{"compound": "low-density a-InGaZnO₄ (ρ = 4.75 g/cm³)", "system": "O atom (bonded to 1 In and 2 Ga; 2.63 Å from the defect) at an O vacancy (charge 0; the missing O was bonded to 1 In, 2 Ga and 1 Zn; nearest metals Ga at 1.6 Å, In at 2.1 Å, Ga at 2.2 Å, Zn at 2.5 Å and Ga at 2.9 Å)", "method": "HSE06 on r2SCAN geometries", "remark": "such values missed their lab check; a learned potential made the glass", "electric quadrupole coupling constant C_Q of the O-17 nucleus [MHz]": 5.53}